{"formula": "wurtzite AlN doped with 33.3% Sc on the cation sites", "case": "single-domain, fully relaxed Al32Sc16N48 supercell, one special quasi-random structure", "xc": "PBEsol", "second-order elastic constant C11 [GPa]": 297, "second-order elastic constant C12 [GPa]": 149, "second-order elastic constant C13 [GPa]": 133, "second-order elastic constant C33 [GPa]": 185, "second-order elastic constant C44 [GPa]": 97}
{"formula": "gas-phase addition MoO2(acac)2 + NH3 → MoO(acac)2(NH2)(OH)", "case": "acac: acetylacetonate", "xc": "PBE0-D3(BJ)//ωB97X-D3(BJ)", "remark": "not checked against measurements", "enthalpy of reaction at 298 K [kJ/mol]": 59.6}
{"formula": "silicon (Si)", "sg": "Fd-3m, cubic", "case": "ordered substitutional alloy with C occupying 1/8 of the Si sites, neutral Si7C supercell, space group P-43m, uniaxial tension along [111], all other stress components relaxed", "xc": "r2SCAN", "true tensile stress σ at ε = 12.5% [GPa]": 18.8, "true tensile stress σ at ε = 13.1% [GPa]": 18.6, "true tensile stress σ at ε = 13.8% [GPa]": 18.2, "true tensile stress σ at ε = 15% [GPa]": 16.6}
{"formula": "amorphous mixed oxide of indium, gallium and zinc in the atomic proportions 5:1:6", "case": "Zn atom (bonded to 5 O at 2.01 to 2.17 Å), pristine, quenched model 4", "xc": "r²SCAN with semicore states", "remark": "such values missed their lab check; a learned potential made the glass", "⁶⁷Zn quadrupole coupling constant (C_Q) [MHz]": 18.6}
{"formula": "gas-phase dissociative electron attachment e⁻ + W(O)Me → WO + CH3⁻", "xc": "ωB97M-V//ωB97X-D3(BJ)", "remark": "not checked against measurements; a ground state's spin is unsure", "thermochemical onset at 0 K [eV]": 2.61}
{"formula": "reaction BH2(OH)(g) + e⁻ → BH(OH)⁺(g) + H(g) + 2e⁻", "xc": "r²SCAN-D4//ωB97X-D3(BJ)", "remark": "not checked against measurements", "thermochemical onset at 0 K [eV]": 11.36}
{"formula": "MoF2 on C-precovered Mo(110) (10.7 C/nm²)", "case": "surface cell area 1.12 nm²", "xc": "RPBE//rev-vdW-DF2", "remark": "the same calculation in rev-vdW-DF2 missed its lab check on clean surfaces; the surface itself rearranges; the layer rearranges into a higher form than its reference, and a lower one may exist; the layer has a lower arrangement that the search missed; may include a further rebuilding of the surface", "formation energy relative to Mo(s), HF(g) and H2(g) [eV]": -3.49, "ΔE_ads relative to the clean surface (positive = weaker adsorption) [eV]": -2.07}
{"formula": "polar orthorhombic (Pca21) Hf0.5Zr0.5O2 with La on 6.25% of the cation sites and compensating vacancies on 1.56% of the O sites", "case": "uniform switching through the tetragonal structure, (111) film, ε_biax = 0%, one quasirandom Hf15Zr15La2O63 cell", "xc": "r²SCAN+rVV10", "remark": "not checked against measurements; the tetragonal structure is distorted", "polarisation switching barrier [meV per formula unit]": 59.6, "energy of the polarization-reversed state with respect to the starting state, for a fixed dopant arrangement [meV per formula unit]": 45.0, "ferroelectric polarization Ps along c, half of the total reversal 2P_s [μC/cm2]": 47.3, "out-of-plane component of the spontaneous polarization (Ps) [μC/cm2]": 27.5}
{"formula": "low-density a-InGaZnO4 (ρ = 4.75 g/cm³)", "case": "O atom (bonded to 1 In, 1 Ga and 2 Zn; 3.20 Å from the defect) at interstitial H (charge -1; as H on metal; nearest metals Ga at 1.6 Å, In at 2.9 Å, Zn at 2.9 Å, In at 3.1 Å and Zn at 3.1 Å)", "xc": "HSE06 on r²SCAN geometries", "remark": "such values missed their lab check; a learned potential made the glass; the structure isn't a minimum in HSE06; usually not the lowest form at this charge; includes a lasting rearrangement of the glass", "¹⁷O C_Q [MHz]": -2.85}
{"formula": "threefold-coordinated Si atom bonded to two O and one Si near the interface of SiO2 on Si0.75Ge0.25(110) strained to the in-plane lattice constant of Si", "case": "1.4 Å into the amorphous SiO2 from interface 1, total charge 0, reaction: Si-H + HF → Si-F + H2", "xc": "r2SCAN", "remark": "one path at one site in one model; the products have a lower arrangement; not checked against measurements", "relative energy of the final state (zero = neutral passivated site alone + HF gas) [eV]": -1.00}
{"formula": "gas-phase reaction BiH2(NH2) → BiH + NH3", "xc": "transition-state theory on ωB97M-V//PBE0-D3(BJ)", "remark": "not checked against measurements; the products need a change of spin", "log10 k_uni (s⁻¹) in the high-pressure limit at 200 °C": -4.3, "log10 k_uni (s⁻¹) in the high-pressure limit at 300 °C": -1.2, "log10 k_uni (s⁻¹) in the high-pressure limit at 400 °C": 1.0}
{"formula": "NH3-mediated Ge–Si bond scission in the SiGe model cluster Ge(SiH3)(OH)2-SiH3 in water", "case": "explicit solvation by 3 further H2O, 1 mol dm⁻³ etchant, associative mechanism as an alternative to the lowest route found", "xc": "PBE0-D3(BJ)/SMD//B3LYP-D4", "remark": "this method missed its lab check; ωB97M-V's barriers for Ge and SiGe are far above those from measured etch rates", "largest free energy barrier at 25 °C measured from the reactants or any preceding minimum [kJ/mol]": 137.1}
{"formula": "gaseous PBr2", "case": "name: phosphorus dibromide", "xc": "ωB97X-D3(BJ)", "net atomic charge of phosphorus in the Hirshfeld scheme [e]": 0.12, "Hirshfeld atomic charge of each Br [e]": -0.06, "Hirshfeld spin density on P": 0.75, "Hirshfeld spin population per Br atom": 0.12}
{"formula": "aqueous conversion of [Cu(C2H3N)(H2O)3]⁺ (distorted tetrahedral, singlet, ligand bound by 1 N) to [Cu(C2H3N)(H2O)2]⁺ (trigonal planar, singlet, ligand bound by 1 N)", "case": "balanced by liquid water; ligand, in any protonation state: acetonitrile", "xc": "PBE0-D3(BJ)/SMD//B3LYP-D4 with no outer waters", "remark": "not checked against measurements", "standard free energy change ΔG° at 25 °C [kJ/mol]": -6.3}
{"formula": "loss of O⁻ from ZrOI on gas-phase electron attachment to leave neutral ZrI", "xc": "PBE0-D3(BJ)//ωB97X-D3(BJ)", "remark": "not checked against measurements; a ground state's spin is unsure", "thermochemical onset at 0 K [eV]": 6.26}
{"formula": "thermal ALD cycle [RhCl(PF3)2]2/purge/(CH3)2NNH2/purge for Rh growth on Rh(111)", "case": "doses: 10 Pa for 2 s then 100 Pa for 10 s, with 5 s purges", "xc": "a mean-field microkinetic model on RPBE//rev-vdW-DF2 (worse than guessing on published processes)", "remark": "this model missed its lab check; unlimited, CVD-like growth from an endless supply of gas", "net growth per cycle (GPC) of Rh at 300 °C [atoms/nm²]": 0.76, "net growth per cycle (GPC) of Rh at 400 °C [atoms/nm²]": 10}
{"formula": "R3m InGaZnO4 with 2.78% of the O atoms replaced by H (1.4×10²¹ cm⁻³)", "case": "crystal with Ga and Zn in separate layers, periodic array of neutral dopants, site beside 1 Ga and 3 Zn, at the undoped r2SCAN lattice, site symmetry m, no spin-orbit coupling", "xc": "HSE06 on r²SCAN geometries", "remark": "this method missed its lab check", "calculated ΔEg (undoped host, same electron density, jellium background) [eV]": -0.130, "blue shift of the absorption edge of the undoped host at the same electron concentration in jellium [eV]": 1.257, "Drude effective mass of the pure host with as many conduction electrons on a homogeneous positive background [mₑ]": 0.443, "unscreened Drude plasma energy with the dopants replaced by jellium at the same free-electron density [eV]": 2.06}
{"formula": "an isolated pair of neutral Ne and Cs atoms", "case": "lowest electronic state found", "xc": "scalar-relativistic r²SCAN", "HOMO energy at 0.6 Å [eV]": -3.16, "HOMO energy at 0.7 Å [eV]": -2.79, "HOMO energy at 0.8 Å [eV]": -2.25, "HOMO energy at 0.9 Å [eV]": -2.32, "HOMO energy at 1 Å [eV]": -2.32, "HOMO energy at 1.1 Å [eV]": -2.31}
{"formula": "monoclinic hafnium oxide", "case": "substitutional fluorine impurity at the oxygen site paired with a substitutional aluminum impurity at the hafnium site, charge +1, spin 1/2, on the O site with 3 Hf at a mean 2.08 Å, about C1 symmetry, nucleus: O with 1 Al at 1.94 Å and 3 Hf at 2.23 to 2.67 Å, 2.4 Å from the atom with the most spin", "xc": "r²SCAN on HSE06 geometries", "remark": "a lower, rearranged state exists; in a test radical the isotropic part was over 25% off the all-electron value", "isotropic ¹⁷O hyperfine constant A_iso [MHz]": -37.7, "oxygen-17 anisotropic hyperfine constant b, defined by A∥ = a + 2b [MHz]": -30.8}
{"formula": "wurtzite-type GaN with zinc substituted on 8.33% and titanium on 8.33% of the cation sites", "case": "stress-free, Ga40Zn4Ti4N48 SQS supercell, one configuration", "xc": "LDA", "remark": "not checked against measurements", "lattice parameter a [Å]": 3.169, "c-axis length [Å]": 5.137}
{"formula": "amorphous Al2O3 on an amorphous InGaZnO4 substrate", "case": "O atom (bonded to 3 Al at 1.77 to 1.87 Å; 4.3 Å from the defect's centre; 4.6 Å into the amorphous Al2O3 from the interface) at an O vacancy (charge 0; 0.4 Å into the amorphous Al2O3 from the interface) in a stack", "xc": "PBEsol ΔSCF on HSE06 geometries", "remark": "atoms' shifts narrowly missed their lab check; one small model of the interface; includes a wider rearrangement of the stack", "ΔBE (O 1s, same atom, with defect minus without) [eV]": -0.07, "ΔEB^initial(O 1s) vs. the same atom without the defect [eV]": -0.11, "screening part of the defect-induced O 1s core-level shift (same atom, with vs. without the defect) [eV]": 0.04}
{"formula": "zinc-blende BP", "sg": "F-43m", "case": "interstitial Fe", "xc": "r²SCAN with HSE06 band edges", "remark": "a lower state may be missing", "zero-phonon line for electron capture in charge state +1 [eV]": 1.49, "reorganization energy for electron capture by the q = +1 defect [eV]": 0.12, "average phonon energy for electron capture in charge state +1 [meV]": 59, "lower bound on the HR factor for electron capture at charge +1": 2.0, "classical electron capture barrier ΔEb (initial charge +1) [eV]": 4.01, "emission FWHM at room temperature for electron capture in charge state +1 [eV]": 0.22}
{"formula": "[B(OH)3](aq) + C2H4O2(aq) = [B(C2H3O2)(OH)2](aq) + H2O", "case": "ligand, in any protonation state: acetate", "xc": "PBE0-D3(BJ)/SMD//B3LYP-D4 with no outer waters", "remark": "not checked against measurements, and ωB97M-V/SMD's mean absolute error on binding constants is 8.1 log units", "logarithmic equilibrium constant log K at 25 °C": -5.3}
{"formula": "an adlayer of CO on Co/Si-terminated CoSi2(110)", "case": "1.21 nm² cell", "xc": "rev-vdW-DF2", "remark": "a forced packing, past saturation", "surface work function at 11.5 adsorbates/nm² [eV]": 6.29, "average net Bader charge on each adsorbate at 11.5 nm^-2 [e]": -0.51}
{"formula": "electron-impact fragmentation of NH2OH gas into the cation H2NO⁺ and the atomic anion H⁻", "case": "parent molecule: hydroxylamine", "xc": "B2GP-PLYP-D3(BJ)//ωB97X-D3(BJ)", "remark": "not checked against measurements", "thermochemical onset at 0 K [eV]": 11.77}
{"formula": "wurtzite GaN doped with 33.3% Sb on the cation sites", "case": "stress-free, Ga32Sb16N48 SQS supercell, one configuration", "xc": "r²SCAN+rVV10", "volumetric mass density [g/cm^3]": 6.402, "effective polar phonon frequency perpendicular to the c axis [1/cm]": 381, "c-axis effective polar phonon wavenumber [1/cm]": 306}
{"formula": "amorphous TiO2 with 4.1 OH/nm²", "case": "reaction C4H9S* + H* → BuSH at a full inhibitor layer of butanethiol (bound by BuSH + OH* → C4H9S* + H2O; 2.7 per nm²), 1.46 nm² supercell", "xc": "transition-state theory on r²SCAN+rVV10", "remark": "this method missed its lab check on layers' densities and losses; a higher saddle may lie on the way; one patch of a glass that a learned potential made; the reference surface relaxed to a lower form", "Arrhenius Ea of the forward reaction at 250 °C [eV]": 0.74, "decadic logarithm of the prefactor k0 (in s⁻¹) for the forward step at 250 °C": 12.7, "250 °C rate constant in the forward direction, as log10(k/s⁻¹)": 5.6, "log10(k_−1/s⁻¹) for the reverse step at 250 °C": 2.2}
{"formula": "bare m-ZrO2(-111) surface", "case": "C atom (bonded to H and 2 C; one of 3 alike) of intact adsorbed pyridine, 0.75 nm⁻² coverage", "xc": "r²SCAN ΔSCF on r²SCAN+rVV10 geometries", "remark": "its lab check passed, but had no case like this", "binding energy Eb of the carbon 1s level with respect to the vacuum level of the surface without adsorbates (calibrated to one measured line) [eV]": 290.82}
{"formula": "amorphous In-Ga-Zn oxide (In:Ga:Zn = 5:1:3)", "case": "O atom (bonded to 2 In and 2 Zn at 1.98 to 2.38 Å), defect-free, quenched sample 1", "xc": "r²SCAN with semicore states", "remark": "such values missed their lab check; a learned potential made the glass", "¹⁷O C_Q [MHz]": 5.40}
{"formula": "the reaction (CH3)3CNH* → (CH3)3CN* + H* on Mo/N-terminated β-Mo2N(001)", "xc": "rev-vdW-DF2", "N-H bond length in the transition state (breaking bond) [Å]": 1.45, "magnitude of the TS imaginary frequency with the slab atoms held fixed [1/cm]": 1063, "net Bader charge on the adsorbate in the activated complex [e]": -0.82, "ΔE_ZPE‡ for the forward reaction [eV]": -0.24}
{"formula": "structurally distorted (100)-oriented cubic TaN with a bare surface", "case": "surface Ta atom (bonded to 5 N, and to F of the adsorbate; 0.7 Å below the adsorbate-free surface's top heavy atom; one of 3 alike) beside reacted MoF6 (split into F5Mo (on N and Ta) and F (on Ta)), 0.65 nm⁻² coverage", "xc": "RPBE ΔSCF on r²SCAN+rVV10 geometries", "remark": "its lab check passed, but had no case like this; the thin slab distorts; the surface is metastable, as it has a lower form; the slab is probably too thin, so it may be 0.4 eV off; other products may be lower", "binding energy offset of the tantalum 4f7/2 photoemission peak from the substrate's own peak [eV]": 0.05}
{"formula": "bare W(110)", "case": "reaction HfCp(NMe2)3 → Hf(C5H5)(NMe2)2* + NMe2* (HfCp(NMe2)3 = (cyclopentadienyl)tris(dimethylamido)hafnium), 1.13 nm² cell, gas at 10 Pa", "xc": "transition-state theory on rev-vdW-DF2//r²SCAN+rVV10", "remark": "this method missed its lab check on sticking probabilities; crowded by its periodic images; the adsorbed molecule has a nearly broken bond; with estimated vibrations", "log10(k/s⁻¹) from the adsorbed state at 250 °C": -0.6}